First-principles data

When Cs3Er2PuS6 (C2/m) is calculated with r2SCAN+rVV10 shifted to the HSE06 gap (remark: 4f levels left out), the calculated onset above band gap is 0.45 eV, the onset of direct absorption at 10 per μm is 4.40 eV, the direct absorption at 589 nm is 0.00 per μm and the efficiency of an ideal solar cell 0.5 μm thick by direct absorption is 6.0 %.